First-principles data

compound  symmetry  theory  result
tetragonal CaY₄Rh₅ intermetallic  P4/mmm, No. 123  DFT-r2SCAN  elastic constant (C11) 156 GPa; elastic constant (C12) 83.1 GPa; elastic constant (C13) 74.8 GPa; elastic constant (C33) 153 GPa; elastic constant (C44) 36.5 GPa; elastic constant (C66) 38.5 GPa
CuScTe2  P2/m  r²SCAN+rVV10  elastic constant (C44) 31.9 GPa; elastic constant (C55) 22.4 GPa; elastic constant (C66) 26.8 GPa; elastic constant (C15) 4.6 GPa; elastic constant (C25) 8.8 GPa; elastic constant (C35) -4.9 GPa
TiFe4Al  F-43m  DFT-r2SCAN  elastic constant (C11) 253 GPa; elastic constant (C12) 106 GPa; elastic constant (C44) 106 GPa
trigonal AgPtAsO₆  P-31c, No. 163  DFT-r2SCAN  elastic constant (C11) 296 GPa; elastic constant (C12) 144 GPa; elastic constant (C13) 64.0 GPa; elastic constant (C33) 120 GPa; elastic constant (C44) 14.9 GPa; elastic constant (C15) -17.4 GPa
tetragonal TaRh₄Al₅ intermetallic  P4/mmm, No. 123  DFT-r2SCAN  elastic constant (C11) 360 GPa; elastic constant (C12) 115 GPa; elastic constant (C13) 145 GPa; elastic constant (C33) 286 GPa; elastic constant (C44) 129 GPa; elastic constant (C66) 97.4 GPa
MgB2C2  Cmce  DFT-r2SCAN  elastic constant (C11) 604 GPa; elastic constant (C12) 73.5 GPa; elastic constant (C13) 29.6 GPa; elastic constant (C22) 595 GPa; elastic constant (C23) 31.9 GPa; elastic constant (C33) 211 GPa
orthorhombic hafnium zirconium carbide HfZr₂C₂  Immm, No. 71  DFT-r2SCAN  elastic constant (C44) 80.3 GPa; elastic constant (C55) 104 GPa; elastic constant (C66) 121 GPa
monoclinic PdGeTe₄  P2/m, No. 10  r²SCAN+rVV10  elastic constant (C46) 13.9 GPa
PtAg4  C2/m  DFT-r2SCAN  elastic constant (C44) 44.2 GPa; elastic constant (C55) 39.5 GPa; elastic constant (C66) 26.0 GPa; elastic constant (C15) 8.6 GPa; elastic constant (C25) 13.2 GPa; elastic constant (C35) -17.5 GPa
orthorhombic Tm(OH)₂Cl  Pnma, No. 62  r²SCAN+rVV10  elastic constant (C11) 99.8 GPa; elastic constant (C12) 44.1 GPa; elastic constant (C13) 20.4 GPa; elastic constant (C22) 170 GPa; elastic constant (C23) 57.6 GPa; elastic constant (C33) 115 GPa
monoclinic C₁₀H₂₂O₂  P2₁/c, No. 14  r²SCAN+rVV10  elastic constant (C44) 9.3 GPa; elastic constant (C55) 15.0 GPa; elastic constant (C66) 8.8 GPa; elastic constant (C15) 3.2 GPa; elastic constant (C25) 6.1 GPa; elastic constant (C35) 7.6 GPa
Ba2Ca6Rh  Fm-3m  DFT-r2SCAN  elastic constant (C11) 20.4 GPa; elastic constant (C12) 11.9 GPa; elastic constant (C44) 11.3 GPa
Mg4RhAu3  P4/mmm  DFT-r2SCAN  elastic constant (C11) 132 GPa; elastic constant (C12) 86.9 GPa; elastic constant (C13) 82.6 GPa; elastic constant (C33) 133 GPa; elastic constant (C44) 62.0 GPa; elastic constant (C66) 63.0 GPa
monoclinic Sc₆BiAs₂Se₃  C2/m, No. 12  DFT-r2SCAN  elastic constant (C44) 74.1 GPa; elastic constant (C55) 45.3 GPa; elastic constant (C66) 43.1 GPa; elastic constant (C15) 12.1 GPa; elastic constant (C25) -6.2 GPa; elastic constant (C35) -4.6 GPa
hexagonal SrMg₆Ga₄ intermetallic  P-6m2, No. 187  DFT-r2SCAN  elastic constant (C11) 74.5 GPa; elastic constant (C12) 36.2 GPa; elastic constant (C13) 25.1 GPa; elastic constant (C33) 101 GPa; elastic constant (C44) 39.9 GPa
tetragonal calcium iridium nitride CaIrN  P4₂/mmc, No. 131  DFT-r2SCAN  elastic constant (C11) 459 GPa; elastic constant (C12) 58.9 GPa; elastic constant (C13) 60.8 GPa; elastic constant (C33) 91.5 GPa; elastic constant (C44) 35.4 GPa; elastic constant (C66) 28.8 GPa